Compound  Space group  Case  Theory  Remark  Result
pristine Mo(110)  -  reaction GaMe3 → C3H8Ga* + H* (by C-H scission; GaMe3 = trimethylgallium), supercell area of 1.12 nm²  RPBE//r2SCAN+rVV10  r2SCAN+rVV10 missed its lab check on barriers; a lower, reacted state exists  activation energy from the adsorbed state 0.53 eV
H-Ge(110) surface with each top Ge atom singly terminated  -  etch step (*Ge)(*GeH)2GeH + HBr(g) → (*Ge)(*GeH)2GeBr + H2(g) (HBr replacing H), in-plane cell area of 1.36 nm²  r2SCAN+rVV10  -  Δμ_z per cell (TS − initial surface, z pointing out of the surface) -0.63 e Å; net charge on the reacting Ge atom at the transition state from Hirshfeld population analysis 0.16 e; net charge on the reacting Br atom at the transition state from Hirshfeld population analysis -0.29 e; shift in the out-of-plane dipole per cell relative to the pre-step surface (positive toward vacuum, after reaction and loss of any volatile product) -0.18 e Å
sinoite (N2OSi2)  -  fluorine–oxygen complex (F_O–O_N), lowest-energy configuration for each charge state  DD-r2SCAN  the pair may not be bound; not checked against measurements  relaxation volume for q = +2, E_F at the VBM -5.7 Å^3; relaxation volume for q = +2, E_F at the CBM 14.5 Å^3; sensitivity of the defect formation energy to biaxial tensile strain in the (001) plane, charge state +2, electron chemical potential at the VBM 110 meV/%; strain derivative of the defect formation energy under uniaxial tension along [100], charge state +2, Fermi level at the VBM 88 meV/%
stepped 4H-SiC(0001) surface with bilayer steps, H-terminated except at the reaction site  -  reaction SiCl2(g) + CH3* → CH2(SiHCl2)* (insertion in a surface bond) at a surface C atom at a step's edge, H adsorbed on a neighbouring C atom, 2.62 nm² slab cell  ωB97M-V//r2SCAN+rVV10  not checked against measurements  adsorption energy of the reactant before it reacts (negative values mean binding) -0.43 eV; energy change on going from the separated reactants to the product -1.46 eV
wurtzite Al0.75Sc0.25N in which Zn replaces 8.33% of the cations and O replaces 8.33% of the anions  -  zero stress, single Al32Sc12Zn4N44O4 SQS, homogeneous polarization switching via the nonpolar h-BN-like phase  DFT-LDA  not checked against measurements  transition-state energy for polarization switching, relative to the initial polar state 97.4 meV per formula unit; end-point energy difference of the switching path (final minus initial) at fixed dopant arrangement 22.0 meV per formula unit
single Cu adatom on the Cu_0.75Pt_0.25 surface alloy on Cu(111) (alloyed in the top layer only)  -  -  transition-state theory on PBEsol with r2SCAN+rVV10's prefactor  not checked against measurements; the added element's arrangement is assumed; only a scale, as the barrier is under 3 kT  adatom hop rate per path along the easy diffusion direction at 250 °C 1.9e+11 s⁻¹; adatom hop rate per path along the easy diffusion direction at 400 °C 3.4e+11 s⁻¹
monoclinic HfO2  P21/c  phosphorus replacing hafnium (P_Hf), C1-symmetric defect with net charge -1  RPBE at r2SCAN's lattice  -  mean separation of the defect's phosphorus atom from 3 neighbouring oxygen atoms 1.689 Å
amorphous In2O3  -  O atom (bonded to 4 In; 2.70 Å from the defect) at interstitial H (charge -1; as H on metal; nearest metals In at 1.8 Å, In at 2.2 Å, In at 2.8 Å, In at 3.4 Å and In at 3.5 Å)  DFT (r2SCAN)  not checked against measurements; a learned potential made the glass; usually not the lowest form at this charge; without the cell's charged background, about 0.2 eV higher per unit of positive charge; with the core hole its sign may differ  O 1s binding energy shift without final-state effects, relative to the O average in the defect-free film -0.03 eV; O 1s BE shift (initial state only, same atom, defective minus pristine) -0.15 eV
gas-phase dissociative electron attachment e⁻ + CoH(chd) → Co(chd) + H⁻  -  chd: 1,3-cyclohexadiene  ωB97M-V//ωB97X-D3(BJ)  not checked against measurements; a ground state's spin is unsure  minimum energy thermochemically required for the reaction at 0 K 2.49 eV
Ru(10-15) slab with a CH3 adsorbate layer  -  A = 1.35 nm²  optB88-vdW//rev-vdW-DF2  -  mean adsorption energy (per adsorbate, negative for favorable adsorption) at a surface density of 10.3 nm⁻² -1.92 eV; mean adsorption energy (per adsorbate, negative for favorable adsorption) at a surface density of 11.1 nm⁻² -1.85 eV
amorphous InGaZnO_x (In/Ga/Zn molar ratio 3/1/1)  -  O atom (bonded to 3 In; 3.54 Å from the defect) at an O vacancy (charge 0; the missing O was bonded to 3 In and 1 Ga; nearest metals Ga at 1.6 Å, In at 1.8 Å, In at 2.4 Å, In at 2.7 Å and In at 3.4 Å)  DFT (r2SCAN)  such values missed their lab check; a learned potential made the glass  ¹⁷O quadrupolar coupling constant C_Q 4.52 MHz; asymmetry parameter η of the electric field gradient tensor 0.32
one S atom replacing one Si atom 4.4 Å under the Si-terminated (111) face of TiSi2 in the C54 structure  -  shortest axis a, longest axis c  rev-vdW-DF2  the clean surface is partly reconstructed  S height above the topmost atoms of the clean surface -4.38 Å; distance of S from the ideal lattice position 0.04 Å; shortest S–Ti distance 2.48 Å; shortest S–Si distance 2.59 Å; S Bader charge -1.08 e; largest atomic displacement in the host lattice 0.16 Å
rearranged bare (010)-oriented beta-Ga2O3 surface after adsorbing 20.4 × 10¹⁴ H atoms/cm²  -  reaction 1/2 H2(g) → H(surface), cell area 1.37 nm²  r2SCAN+rVV10  not checked against measurements; a rebuilt layer, which a real surface needn't reach  average reaction energy from zero to this coverage -0.24 eV; average reaction energy from 14.6 per nm² to this coverage 0.21 eV
the aqueous cleavage of the Si-C bond of SiF3-CH3 (a cluster model of a low-k organosilicate) by F⁻ with NH4⁺  -  3 further explicit waters, etchant at 1 mol/L, its parts already together, associative path  LC-ωPBE-D3(BJ)/SMD//B3LYP-D4  this method missed its lab check  Gibbs free energy of association of the separated reactants into the reactant complex at 25 °C 24.5 kJ mol⁻¹; Gibbs energy of activation Δ‡G for TS1 measured from the isolated reactants (formation of the Si-F bond, 25 °C) 30.4 kJ mol⁻¹; ΔG of the first intermediate (adduct) vs. separated reactants at 25 °C 0.5 kJ mol⁻¹; relative free energy of TS2 at 25 °C (Si-O bond formation, separated reactants taken as zero) 33.9 kJ mol⁻¹; relative Gibbs energy of the adduct INT2 (25 °C, separated reactants as zero) 31.9 kJ mol⁻¹; Gibbs energy of the third transition state relative to the separated reactants (Si-C breaks and H transfer, 25 °C) 126.1 kJ/mol
elementary step CH3CH2C(O)CHCCC* + O* → CH3CHC(O)CHCCC* + OH* on Ir(211)  -  -  harmonic transition-state theory on rev-vdW-DF2  this method missed its lab check on barriers  lg(k_f/s⁻¹) at 200 °C, site-normalised, unit coverages -2.8; lg(k_f/s⁻¹) at 300 °C, site-normalised, unit coverages -0.1; lg(k_f/s⁻¹) at 400 °C, site-normalised, unit coverages 1.8; log₁₀(k_−1/s⁻¹), reverse step, per site with θ = 1 for each reacting adsorbate, T = 300 °C -1.7
amorphous MoO3 with 4.1 × 10¹⁴ OH/cm² (model of Mo native oxide)  -  ethanol adsorbed, supercell area of 1.46 nm²  rev-vdW-DF2//r2SCAN+rVV10  not checked against measurements; one patch of a glass that a learned potential made  adsorption energy for molecular (undissociated) adsorption, negative if favorable -1.10 eV